Calculated properties

[Sn(C$_2$H$_4$NO$_2$)(OH)$_4$]⁻ anion in water, octahedral, singlet, ligand bound by 1 amine N and 1 carboxyl O; ligand, in any protonation state: glycinate by ωB97M-V/SMD//B3LYP-D4 with no outer waters → Sn–O(carboxyl) Wiberg bond index 0.35, Wiberg bond order of the Sn–N(amine) bond 0.35, minimum Sn–OH Wiberg bond order 0.55, largest Sn–O(hydroxo) Wiberg bond index 0.57